crystal & symmetry & method & result & observed \\
\hline
K2H(CN) & R3m & r²SCAN+rVV10 & density 1.56 g/cm³; energy above competing phases 100 meV/atom; cohesive energy 3.68 eV/atom & - \\
Pt4Cu & I4/m & DFT (r2SCAN) & density 19.17 g/cm³; energy above competing phases 32 meV/atom; cohesive energy 5.39 eV/atom; states at Fermi level 1.30 per eV per atom & - \\
Al9O12(AsO4) & P21 & DFT (r2SCAN) & density 3.66 g/cm³; cohesive energy 6.12 eV/atom & - \\
Sr7Pb2Ta2N6 & C2 & r²SCAN+rVV10 & density 6.13 g/cm³; energy above competing phases 54 meV/atom; cohesive energy 4.97 eV/atom & - \\
LiVO3 (lithium metavanadate) & P-1 & r²SCAN+U & density 2.89 g/cm³; energy above competing phases -6 meV/atom & LiVO3 (monoclinic, C2/c): density 3.0005 g/cm³ \\
SrIrIn2 & Cmcm & rev-vdW-DF2 & density 8.81 g/cm³; energy above competing phases -40 meV/atom; states at Fermi level 0.46 per eV per atom & - \\
MoB6O12 & R-3 & r²SCAN+rVV10 & density 3.00 g/cm³; energy above competing phases 79 meV/atom; cohesive energy 6.51 eV/atom & - \\
SrLa2O4 & Pnma & DFT (r2SCAN) & density 6.12 g/cm³; energy above competing phases 43 meV/atom; cohesive energy 6.44 eV/atom & - \\
ordered In0.25Al0.75Sb & Pmn21 & r²SCAN+rVV10 & density 4.66 g/cm³; energy above competing phases 6 meV/atom; cohesive energy 3.36 eV/atom & - \\
Ba5Pt2Ga2O5 & I4/mmm & DFT (r2SCAN) & density 7.59 g/cm³; energy above competing phases 20 meV/atom; cohesive energy 5.11 eV/atom; states at Fermi level 0.12 per eV per atom & - \\
HgZn38PtTe40 & Pm & r²SCAN+rVV10 & density 5.87 g/cm³; cohesive energy 2.63 eV/atom; states at Fermi level 0.089 per eV per atom & - \\
Hf2S3 & C2/m & DFT (r2SCAN) & density 7.61 g/cm³; energy above competing phases 5 meV/atom; cohesive energy 6.08 eV/atom; states at Fermi level 0.40 per eV per atom & - \\
CaGeF6 & R-3 & DFT (r2SCAN) & density 3.28 g/cm³; energy above competing phases -38 meV/atom; cohesive energy 4.71 eV/atom & - \\
BaRuO3 (barium ruthenate) & Pna21 & r²SCAN+U & density 6.32 g/cm³; energy above competing phases 26 meV/atom & - \\
BaPt2O4 & P-1 & DFT (r2SCAN) & density 9.72 g/cm³; energy above competing phases -36 meV/atom; cohesive energy 4.96 eV/atom; states at Fermi level 0.30 per eV per atom & - \\
CoPt2 & I4/mmm & DFT (r2SCAN) & density 17.73 g/cm³; energy above competing phases -13 meV/atom; cohesive energy 5.52 eV/atom; states at Fermi level 0.63 per eV per atom & - \\
Mg2CdSe3 & Cc & r²SCAN+rVV10 & density 4.11 g/cm³; energy above competing phases 17 meV/atom; cohesive energy 3.39 eV/atom & - \\
Ca3Zn3Sb4 & I-43d & DFT (r2SCAN) & density 5.42 g/cm³; energy above competing phases 64 meV/atom; cohesive energy 2.78 eV/atom & - \\
PtSbAs & Pbca & r²SCAN+rVV10 & density 10.51 g/cm³; energy above competing phases 30 meV/atom; cohesive energy 4.53 eV/atom & - \\
Pt2Ga2Si & P-3m1 & DFT (r2SCAN) & density 11.55 g/cm³; energy above competing phases 150 meV/atom; cohesive energy 4.86 eV/atom; states at Fermi level 0.30 per eV per atom & - \\
TiGeO4 & Cmcm & DFT (r2SCAN) & density 4.40 g/cm³; energy above competing phases 137 meV/atom; cohesive energy 5.76 eV/atom & - \\
KBaPt4 & F-43m & DFT (r2SCAN) & density 13.04 g/cm³; energy above competing phases -24 meV/atom; cohesive energy 4.89 eV/atom; states at Fermi level 0.28 per eV per atom & - \\
Zr4Fe7Si & P-3m1 & DFT (r2SCAN) & density 7.28 g/cm³; energy above competing phases 8 meV/atom; cohesive energy 5.33 eV/atom; states at Fermi level 0.43 per eV per atom & - \\
CsV2Sb2 & C2/m & DFT (r2SCAN) & density 4.33 g/cm³; energy above competing phases 91 meV/atom; cohesive energy 3.35 eV/atom; states at Fermi level 0.30 per eV per atom & - \\
ordered GaSb0.5As0.5 & Pna21 & r²SCAN+rVV10 & density 5.52 g/cm³; energy above competing phases 26 meV/atom; cohesive energy 3.28 eV/atom & - \\
TaWCN & Pmm2 & DFT (r2SCAN) & density 15.29 g/cm³; energy above competing phases 46 meV/atom; cohesive energy 7.80 eV/atom; states at Fermi level 0.07 per eV per atom & - \\
BaHg3ZnTe5 & P213 & r²SCAN+rVV10 & density 7.07 g/cm³; cohesive energy 2.46 eV/atom & - \\
YPd4Cu6Au2 & Cm & DFT (r2SCAN) & density 11.27 g/cm³; energy above competing phases 13 meV/atom; cohesive energy 4.23 eV/atom; states at Fermi level 0.31 per eV per atom & - \\
LiAg2CeF6 & Fm-3m & hybrid DFT (HSE06) & density 5.18 g/cm³; energy above competing phases 191 meV/atom & - \\
CaV2O6 (calcium metavanadate) & C2/m & DFT (r2SCAN) & density 3.10 g/cm³; energy above competing phases -11 meV/atom; cohesive energy 5.98 eV/atom & - \\
ZrCoAs & Pnma & DFT (r2SCAN) & density 8.27 g/cm³; energy above competing phases 35 meV/atom; cohesive energy 5.28 eV/atom; states at Fermi level 0.19 per eV per atom & - \\
TlCrGeSeS3 & P21/m & DFT (r2SCAN) & density 5.17 g/cm³; energy above competing phases 80 meV/atom; cohesive energy 3.56 eV/atom & - \\